When Pt(110) slab, initially bare, with Cl surface coverage of 9.2 atoms per square nanometre (0.87 nm² supercell) is calculated with r2SCAN+rVV10 (remark: from a provisional projection; its electronic state is in doubt; r2SCAN+rVV10's magnetism here may be an artefact), the average ICOHP of the Cl-Pt bonds for added Cl coordinated to 2 Pt is -1.96 eV and the ⟨ICOBI⟩(Cl–Pt), added Cl, CN_Pt = 2 is 0.31.